Simulation summary

Calculations on Cr2GaC (P63/mmc) with MS2 yield a bulk modulus of 150 GPa. Experimentally, it has a bulk modulus of 188 GPa (MAX phase).